DFT results

Q: What does transition-state theory on r2SCAN+rVV10 give for the reaction O-H* + Hf(NMe2)4 → O-Hf(NMe2)3* + HNMe2 (Hf(NMe2)4 = tetrakis(dimethylamido)hafnium) at a full inhibitor layer of bis(dimethylamino)dimethylsilane (bound by SiMe2(NMe2)2 + H* → SiC4H12N* + C2H7N; 2.1 per nm²), less one molecule per cell, on amorphous SiO₂ surface bearing 4.1 OH groups per nm² (A = 1.45 nm², P = 10 Pa) (remark: not checked against measurements; from a constrained structure, not a true saddle; one patch of a glass that a learned potential made; the reference layer relaxed to a lower form; the slab has a lower form; with estimated vibrations)?
A: The Arrhenius activation energy of the reaction from the adsorbed state (250 °C) is 0.13 eV, the log10 of the prefactor of the reaction from the adsorbed state in s⁻¹ (250 °C) is 9.9, the log10 of the rate constant of the reaction from the adsorbed state in s⁻¹ (250 °C) is 8.7, the log10 of the reverse rate constant in s⁻¹ (250 °C) is 0.7 and the log10 of the reaction probability per collision (250 °C) is -4.2.